Computed values

| Crystal | Space group | Theory | Calculated minimum vertical gap between the valence and conduction bands [eV] |
|---|---|---|---|
| CuF5Na | No. 15 | HSE06 | 2.50 |